First-principles data

harmonic transition-state theory on RPBE//rev-vdW-DF2 predicts that the decomposition of surface-bound SiF4 to surface-bound SiF3 and fluorine adatom on Mo(111) (remark: DFT didn't follow the whole path) has a log10 of the reverse reaction rate per site in s⁻¹ at unit coverages and 300 °C of -0.2 and a log10 of the reactive sticking probability at 300 °C of -5.5.
harmonic transition-state theory on r2SCAN+rVV10//rev-vdW-DF2 gives the reaction Ru(EtCp)(dmpd)* → Ru(EtCp)* + dmpd* on Ru(0001) (dmpd: 2,4-dimethylpentadienyl) (remark: the same calculation in rev-vdW-DF2 missed its lab check on barriers; only an estimate, as no saddle converged) a log10 of the reverse reaction rate per site in s⁻¹ at unit coverages and 300 °C of -21.5 and a log10 of the reactive sticking probability at 300 °C of 0.0.